At the r2SCAN+rVV10 level, the reaction O-H* + Si(nPr)(OMe)3 → O-Si(OMe)3* + C3H8 (first ligand exchange) on α-cristobalite SiO2(101) with 4.9 single silanols per nm² (1.63 nm² cell) shows a Bader charge of the reacting O atom at the transition state of -1.56 e, a Bader charge of the reacting H atom at the transition state of 0.47 e, a Bader charge of the reacting Si atom at the transition state of 3.25 e and a Bader charge of the reacting C atom at the transition state of -0.68 e. At the r2SCAN+rVV10 level, the etch step *AlF2 + HF(g) → *AlF2-F + H (on 1 O) (HF splitting its H-F bond) on fluorinated α-Al2O3(0001), with 5.1 terminal F and 5.1 bridging F per nm² (1.37 nm² surface cell) (remark: charges from the smooth valence density) shows a Bader charge of the reacting O atom at the transition state of -1.64 e, a Bader charge of the reacting Al atom at the transition state of 2.52 e, a Bader charge of the reacting F atom at the transition state of -0.82 e and a Bader charge of the reacting H atom at the transition state of 0.80 e. According to r2SCAN+rVV10, the etch step *Ti + *OH + HBr(g) → *Ti-Br + H2O(g) (HBr turning OH into H2O; once the site has reacted with 1 HBr) on clean (101) face of anatase-phase TiO2 (1.16 nm² surface cell) (remark: charges from the smooth valence density) has a Bader charge of the reacting O atom at the transition state of -1.28 e, a Bader charge of the reacting Br atom at the transition state of -0.36 e and a Bader charge of the reacting H atom at the transition state of 0.36 e. According to r2SCAN+rVV10, the reaction Ru(tmm)(CO)3 → Ru(tmm)(CO)2* + CO (Ru(tmm)(CO)3 = tricarbonyl(trimethylenemethane)ruthenium) at a full inhibitor layer of ethanol (bound by EtOH + OH* → C2H5O* + H2O; 5.6 per nm²), less one molecule per cell, on Cu2O(100) with a bridging OH density of 5.6 nm⁻², as a model of the native oxide on Cu (1.43 nm² supercell) has a Bader charge of the reacting O atom at the transition state of -1.18 e, a Bader charge of the reacting Ru atom at the transition state of 0.81 e and a Bader charge of the reacting C atom at the transition state of 0.74 e. At the r2SCAN+rVV10 level, the reaction O-H* + MoO2Cl2 → O-MoO2Cl* + HCl at a full inhibitor layer of trimethoxy(propyl)silane (bound by Si(nPr)(OMe)3 + H* → SiC5H13O2* + CH4O; 1.6 per nm²) on a-Ta2O5 (4.7 OH/nm²) (1.27 nm² supercell) (remark: one patch of a glass that a learned potential made; the slab has a lower form) shows a Bader charge of the reacting O atom at the transition state of -1.22 e, a Bader charge of the reacting H atom at the transition state of 0.56 e, a Bader charge of the reacting Mo atom at the transition state of 2.59 e and a Bader charge of the reacting Cl atom at the transition state of -0.67 e. According to r2SCAN+rVV10, the reaction [C5H6O2]H* + Hf(NEtMe)4 → [C5H6O2]Hf(NEtMe)3* + HNEtMe (Hf(NEtMe)4 = tetrakis(ethylmethylamido)hafnium) at a full inhibitor layer of acetylacetone (enol) (bound by Hacac → C5H7O2* + ½ H2; 2.5 per nm²) on bare Ru(0001) (1.57 nm² cell) has a Bader charge of the reacting O atom at the transition state of -1.25 e, a Bader charge of the reacting H atom at the transition state of 0.52 e, a Bader charge of the reacting Hf atom at the transition state of 2.38 e and a Bader charge of the reacting N atom at the transition state of -1.23 e. At the r2SCAN+rVV10 level, the etch step *Hf + *OH + HF(g) → *Hf-F + H2O(g) (HF turning OH into H2O; once the site has reacted with 1 HF) on HfO2(001) (monoclinic phase, bare surface) (1.06 nm² surface cell) (remark: the surface is metastable, as it has a lower form) shows a Bader charge of the reacting O atom at the transition state of -1.32 e, a Bader charge of the reacting F atom at the transition state of -0.74 e and a Bader charge of the reacting H atom at the transition state of 0.68 e. According to r2SCAN+rVV10, the reaction O-H* + Hf(NMe2)4 → O-Hf(NMe2)3* + HNMe2 (Hf(NMe2)4 = tetrakis(dimethylamido)hafnium) at a full inhibitor layer of (dimethylamino)trimethylsilane (bound by SiMe3(NMe2) + H* → SiC3H9* + C2H7N; 3.4 per nm²) on a-InGaZnO4 (6.9 OH/nm²) (1.16 nm² supercell) (remark: a surface atom is drawn up, over an unknown barrier; an unconfirmed saddle; one patch of a glass that a learned potential made; the slab has a lower form) has a Bader charge of the reacting O atom at the transition state of -1.28 e, a Bader charge of the reacting H atom at the transition state of 0.55 e, a Bader charge of the reacting Hf atom at the transition state of 2.44 e and a Bader charge of the reacting N atom at the transition state of -1.23 e.